Calculated properties

Crystal & Space group & Case & Method & Result \\
\hline
cubic MoEuBa2O6 & Fm-3m & - & r2SCAN & ρ_calc 6.65 g/cc; signed distance to the hull of all other phases (positive above) 7 meV/atom; cohesive energy of the solid 5.81 eV per atom \\
orthorhombic FeSr2As2 & Ibam & - & r2SCAN+rVV10 & formation energy -1.00 eV per atom \\
rhombohedral Al3Gd2Si & R-3m & - & r2SCAN & max. atomic moment 7.31 μ_B; magnetization 0.00 T; magnitude of the spin polarisation of the Fermi-level density of states 0.0 %; ferromagnetic stabilization energy relative to the lowest competing magnetic order -16 meV per magnetic atom \\
rhombohedral CdPtLi4Ge2 & R3m & - & r2SCAN & ρ_calc 6.67 g/cc; signed distance to the hull of all other phases (positive above) 21 meV/atom \\
hexagonal Li2NaP & P6_3/mmc & - & r2SCAN & computed electronic band gap 1.72 eV \\
tetragonal TiPb2O6 & P4_2/mnm & - & r2SCAN & ρ_calc 8.07 g/cc; signed distance to the hull of all other phases (positive above) 45 meV/atom; cohesive energy of the solid 4.75 eV per atom \\
LiYSn & P63mc & - & r2SCAN & ρ_calc 5.11 g/cc; signed distance to the hull of all other phases (positive above) 8 meV/atom; cohesive energy of the solid 3.75 eV per atom; DOS at EF 0.18 per eV per atom \\
trigonal BeNi2Si2 & P-3m1 & - & r2SCAN & formation energy -0.47 eV per atom \\
cubic SnTiO3 & Pm-3m & - & r2SCAN+rVV10 & magnetic moment 0.00 μ_B/atom \\
CdAlCl4 & P-3 & - & G0W0 with the Bethe-Salpeter equation (from r2SCAN) & lowest direct excitonic transition energy from G₀W₀ and the Bethe–Salpeter equation 4.42 eV; computed exciton binding energy included in the optical gap 0.95 eV \\
TaOs3 & Pm-3m & - & PBE & bulk modulus B 335 GPa \\
Li5Cu3Re8O32 & P2/m & - & r2SCAN & magnetic moment 0.00 μ_B/atom \\
hexagonal BiSrLi & P6_3/mmc & - & r2SCAN+rVV10 & formation energy -1.00 eV per atom \\
NaCaP & F-43m & - & r2SCAN & magnetic moment 0.00 μ_B/atom \\
NaTiCl3 & Fddd & element: Ti & r2SCAN+U+V (U and V by linear response) & largest magnetic moment on any atom calculated with r2SCAN+U+V 1.62 μ_B \\
Cs2FeAuCl6 & I4/mmm & - & r2SCAN+U+rVV10 & computed smallest valence-to-conduction band separation at the same k-point 0.73 eV \\
rhombohedral Be3NiFe2 & R-3m & - & r2SCAN & V/N 9.3 Å³ per atom \\
IrF3 & R-3c & - & r2SCAN & elastic shear modulus 30 GPa; elastic modulus 78 GPa \\
triclinic ReFeF7 & P1 & - & r2SCAN+U & formation energy -2.31 eV per atom \\
NaYCl4 & P2/c & - & r2SCAN0 & formation energy -2.51 eV per atom \\
hexagonal CrTaP & P-62m & - & r2SCAN & formation energy -0.66 eV per atom \\
orthorhombic Au4Tl2Se3 & Pmmn & gap: HSE06, wavelength: 589, thickness: 500 & PBE with spin-orbit coupling, by independent particles and with the shift to HSE06's gap & ε∞ (IPA+SOC) 13.33 \\
orthorhombic AlScCa2O5 & Ima2 & - & r2SCAN & V/N 12.7 Å³ per atom \\
NaCuV2O6 & I222 & - & PBEsol & computed electronic band gap 0.00 eV \\
cubic CdMgS2 & F-43m & - & r2SCAN+rVV10 & ρ_calc 3.51 g/cc; signed distance to the hull of all other phases (positive above) 34 meV/atom; cohesive energy of the solid 3.53 eV per atom \\
orthorhombic lithium iron silicate & Imma & - & r2SCAN+U & ρ_calc 3.14 g/cc; signed distance to the hull of all other phases (positive above) 46 meV/atom \\
tetragonal Fe2Ba4Te5I4 & I4/m & - & r2SCAN+rVV10 & max. atomic moment 3.15 μ_B; magnetization 0.00 T; ferromagnetic stabilization energy relative to the lowest competing magnetic order -293 meV per magnetic atom \\
trigonal CrTlF3 & P3_121 & - & r2SCAN+U+rVV10 & max. atomic moment 3.10 μ_B; magnetization 0.62 T; ferromagnetic stabilization energy relative to the lowest competing magnetic order 12.9 meV per magnetic atom \\
monoclinic Cr3RuO8H2 & C2/m & - & r2SCAN & max. atomic moment 2.33 μ_B; magnetization 0.57 T; magnitude of the spin polarisation of the Fermi-level density of states 100 % \\
monoclinic TiLuRbO4 & P2_1/m & - & PBE & ρ_calc 6.09 g/cc; signed distance to the hull of all other phases (positive above) 83 meV/atom; cohesive energy of the solid 6.14 eV per atom \\
Sr2C2S & P4/nmm & start: HSE06 & derived from G0W0@HSE06 & one-shot GW bandgap correction ΔEg on top of HSE06 1.28 eV \\
TiFeCo4Si2 & R-3m & - & r2SCAN & V/N 11.3 Å³ per atom \\